Calculated properties

Task: estimate the HSE06@PBE result for HfWO5 (I4mm, #107) (at 6 GPa).
Answer: theoretical energy band gap 3.39 eV

Q: What does GGA-PBE give for Pb2ZrNbO6 (P4/mmm, #123) (-2.4% uniaxial strain along [100])?
A: The theoretical energy band gap is 0.00 eV.

Q: What does HSE06 hybrid DFT give for SrPbNd4O8 (Amm2, #38) (+1.5% biaxial strain in the (010) plane)?
A: The theoretical energy band gap is 4.11 eV.

Task: estimate the HSE06 hybrid DFT result for AuScTe2 (P-3m1, #164).
Answer: theoretical energy band gap 0.38 eV